* Mn2V3O8 (space group Pca21): r2SCAN+U formation enthalpy -2.34 eV per atom
* CaCd2As2 (space group P-3m1): r²SCAN magnetic moment per atom 0.00 μ_B/atom
* Cd6SiTe8 (space group F-43m), neutral Cd vacancy, Cd-rich: r2SCAN+rVV10 ΔEf 1.24 eV
* alpha-PbO2-type SnO2 (space group Pbcn), chlorine at an interstitial site (Cl_i): r2SCAN, against HSE06's band edges ionization energy of the deepest defect level, measured from the nearer band edge 0.90 eV